DFT results

Calculations on a boron-for-silicon substitution neighboring a chlorine-for-carbon substitution in 4H-SiC (4H polytype, charge 0, on the C site with 4 Si at 1.88 to 1.90 Å and the Si site with 4 C at 1.88 to 1.89 Å, atom: Cl with 3 Si at 2.19 to 2.62 Å and 1 B at 2.37 Å, part of the defect) with PBEsol ΔSCF on r2SCAN geometries (remark: such values missed their lab check, which had only other elements) yield a Cl 2p BE shift referenced to the chlorine-on-carbon defect with charge +3 of -2.00 eV.

Calculations on a chlorine-for-oxygen substitution neighboring a sodium-for-copper substitution in Cu2O [#224] (charge +1, atom: Cl with 3 Cu at 2.11 to 2.18 Å and 1 Na at 2.51 Å, part of the defect) with r2SCAN ΔSCF (remark: such values missed their lab check, which had only other elements) yield a Cl 2p BE shift referenced to the chlorine-on-oxygen defect with charge +1 of -0.68 eV, an initial-state component of the Cl 2p XPS chemical shift, referenced to chlorine substituting for oxygen in the +1 charge state of -0.80 eV and a Cl 2p XPS shift due to final-state effects (referenced to chlorine substituting for oxygen in the +1 charge state) of 0.12 eV.